Calculations on a slab model of the (001) surface of Mg5In2Sn2 (~12 Å thick, indexed on the ordered crystal's axes) with HSE yield a calculated electronic band gap of 0.00 eV. Calculations on a Co_Bi center in Bi2Se3O10 (#15) (on 1 of 4 sublattice sites) with HISS yield a calculated max. energy gap near E_F of 3.223 eV, a calculated E_gap (HOMO-LUMO) of 3.223 eV, a net spin magnetisation per cell of 4 Bohr magnetons and a maximum local spin moment of 3.188 Bohr magnetons. With EAM (force field), we obtain for the (11-20) surface of Co2Pd3Ni (P3m1) (6.6 Å film) a γ_surf of 1.82 J/m². Calculations on a Sn_Al center in LiCd2AlSe4 (#82) (on 1 of 5 sublattice sites) with mTASK yield a net spin magnetisation per cell of 1 Bohr magnetons and a maximum local spin moment of 0.181 Bohr magnetons. With PBEsol+SOC, we obtain for a (110)-oriented TaRuFeAl surface (#216) (thickness t = 4.2 Å) (remark: doubtful: it includes the strain energy of another functional's geometry) a γ_surf of 2.79 J/m². With HSE, we obtain for a (10-10)-oriented YbCuBi surface (#186) (thickness t = 15.9 Å) a N(E) within ~0.2 eV of E_F of 0.107 states/eV per atom. Calculations on a V_N (q = 0) center (next to 3 Ta and 3 W) in TaW2CN2 (#156) (supercell of 24 atoms) with r²SCAN yield a N(E) within ~0.4 eV of E_F of 0.283 states/eV per atom. With PET-OMat-S+D3(BJ) (machine-learned potential), we obtain for Ag6Ga4Al2Se5S7 (P1) a volume per atom of 22.3 Å^3/atom. With SCAN+rVV10, we obtain for a (010)-oriented Zr6C2O surface (#58) (thickness t = 11.3 Å) a work function Φ of 3.08 eV. Calculations on ZrPdAg (#194) with GGA-PBEsol yield a calculated electronic band gap of 0.00 eV. Calculations on a Te_Se center (site 1 of 3) in Bi3AsSe3 (#11) (on 1 of 12 sublattice sites) with r²SCAN yield a lattice constant a of 8.549 angstrom, a unit cell dimension b of 4.208 angstrom, a cell parameter along the c axis of 12.82 angstrom, an average bond length at the dopant site (3 nearest neighbors) of 3.056 angstrom and a lattice volume change on a per-atom basis of 1.097 %. Calculations on Gd substituting for Ba (site 2 of 2) in Ba3Zr2TiO9 (P-3m1) (1 in 9) with RS-DDH yield a calculated E_gap (HOMO-LUMO) of 0.000 eV. With GGA-PBEsol, we obtain for a neutral Cu-on-Sn antisite (site 2 of 3) in Ni3Au2CuSn6 (P-3m1) (36-atom cell, from the pure elements) (remark: doubtful) a defect formation enthalpy ΔH_f of 1.43 eV. With SevenNet-l3i5 (machine-learned potential), we obtain for MnV2WO8 (#65) a volume per atom of 11.2 Å^3/atom. With GGA-PBEsol, we obtain for Zn3S2Se (#186) a calculated max. energy gap near E_F of 1.568 eV and a calculated E_gap (HOMO-LUMO) of 1.568 eV. With GGA-PBEsol, we obtain for MgCdTe2 (#8) a compression modulus of 39 GPa. With r2SCAN0+SOC, we obtain for a S_O center (site 4 of 4) in La2ZnO4 (#12) (2.5% S-doped) a calculated max. energy gap near E_F of 5.245 eV and a calculated E_gap (HOMO-LUMO) of 5.245 eV. Calculations on a V_Mg (q = 0) center in MgMn2Cl6 (#12) (36-atom cell, μ_i = μ_i(pure element)) with rVV10 (remark: not the ground state) yield a defect formation enthalpy ΔH_f of 4.76 eV. Calculations on Cu4Ga3AlO8 (#164) with GGA-PBEsol yield an elastic stiffness c13 of 106.2 GPa, an elastic stiffness c33 of 518.9 GPa, an elastic stiffness c44 of 32.94 GPa and an isotropic Poisson ratio (VRH) of 0.327. Calculations on Ru2Ge3 (#139) with PBEsol+DMFT yield a largest persistent d-electron local moment in the paramagnet of 0.302 Bohr magnetons, a maximum instantaneous local moment of a d shell of 1.492 Bohr magnetons and an effective mass enhancement of 1.374. Calculations on a Hf_Cu center in auricupride (AuCu3) (on 1 of 24 sublattice sites) with HSE yield a N(E) within ~0.4 eV of E_F of 0.257 states/eV per atom. Calculations on a (101)-oriented Y5Cu4Al surface (#123) (thickness t = 10.1 Å) with HSE yield a work function Φ of 3.43 eV. With vdW-DF3-opt1, we obtain for a (100)-oriented KTlS surface (#11) (thickness t = 11.1 Å) an electron affinity of 2.13 eV. Calculations on a (10-11)-oriented SrMg2As2 surface (#164) (thickness t = 16.9 Å) with GGA-PBEsol yield an ionisation energy of 3.85 eV.